First-principles data

When the (101) surface of Ti2Ag (I4/mmm) (8.4 Å film) is calculated with GGA-PBEsol, the γ_surf is 2.07 J/m^2.

When a (100)-oriented surface of La3PtTe2 (I4/mmm) (4.5 Å thick film) is calculated with rev-vdW-DF2, the electron work function is 2.92 eV.

We ran TASK on TiPdCuIn (F-43m) and found that its electronic density of states near the Fermi level (within about 0.2 eV) is 0.455 states/eV per atom and its mean Fermi speed is 3.753 10⁵ m/s.

We ran r²SCAN on Bi substituting for Te in α-TeO2 (P41212) (1 in 8) and found that its unit-cell parameter a is 4.921 Å, its lattice constant c is 7.594 Å, its ⟨d⟩ from the doped site to its 4 NNs is 2.244 Å and its relative change in volume per atom is 1.669 %.

When CoNiCu6Al4 (C2/m) is calculated with r²SCAN, the magnetic moment per atom is 0.19 Bohr magnetons per atom.

We ran r²SCAN on a neutral aluminum-on-gold antisite defect (AlAu) in ZrAuAl2 (P4/mmm) (relative to the pure elements, supercell of 32 atoms) and found that its formation energy E_f is -0.12 eV.

We ran GGA-PBEsol on a neutral vacancy on the sulfur sublattice (VS) (site 9 of 9) in a sheet of HfSn4S9Se (supercell of 30 atoms) and found that its electron affinity (EA) is 5.25 eV.

We ran r2SCAN+SOC on a (11-20)-oriented surface of TiPd4Al3 (R-3m) (10.9 Å thick film) and found that its electron work function is 4.57 eV.

We ran PBEsol+DMFT on TiTaCr (Imma) and found that its largest long-lived d-shell local moment in the paramagnetic state is 0.231 Bohr magnetons, its max. instantaneous d moment is 1.999 Bohr magnetons and its quasiparticle mass enhancement 1/Z is 1.159.

When a neutral tungsten-on-titanium antisite defect (WTi) in W2TiMoS8 (P3m1) (supercell of 48 atoms) is calculated with HSE06+D3(BJ), the electronic density of states near the Fermi level (within about 0.4 eV) is 0.118 states/eV per atom.

When lead substituting for indium (PbIn) in InGa2As3 (C2221) (1 of 4 replaced) is calculated with r²SCAN, the unit-cell parameter a is 5.873 Å, the cell length b is 17.47 Å, the lattice constant c is 5.852 Å, the ⟨d⟩ from the doped site to its 4 NNs is 2.765 Å and the relative change in volume per atom is 1.930 %.

We ran GGA-PBEsol on a (101) slab of Zr3Fe2Au (ca. 9 Å thick, in the ordered crystal's own setting, outermost Fe sites occupied by Ru) and found that its magnetic moment per atom is 0.05 Bohr magnetons per atom.

We ran BEEF-vdW on tantalum substituting for molybdenum (TaMo) (site 2 of 2) in K2Mo3As3 (P-6m2) (1 of 12 replaced) and found that its electronic density of states near the Fermi level (within about 0.4 eV) is 0.494 states/eV per atom.

We ran r²SCAN on a (010)-oriented surface of TiCoAs (Pnma) (5.5 Å thick film) and found that its γ_surf is 2.28 J/m^2.

We ran r²SCAN on Ti3SnC (Pm-3m) and found that its volume per atom is 15.1 Å3/atom.

We ran HSE06+D3(BJ) on zinc substituting for indium (ZnIn) in InGa7Se6S2 (P3m1) (1 of 4 replaced) (remark: doubtful) and found that its net spin magnetisation per cell is 0.500 Bohr magnetons and its maximum site-projected spin moment is 0.106 Bohr magnetons.